HfGeO4 (hafnium germanate) [Cmmm] by PBE (remark: doubtful: it includes the strain energy of another functional's geometry) → E_f -2.5 eV atom⁻¹